Simulation summary

AgCu2AsS4 (I-42m); DFT-r2SCAN; R(58.4 nm) from TDDFT: 9.7 %; R(30.4 nm) from TDDFT: 0.27 %; 1/α at 58.4 nm (TDDFT): 13.8 nm; 1/α at 30.4 nm (TDDFT): 36.1 nm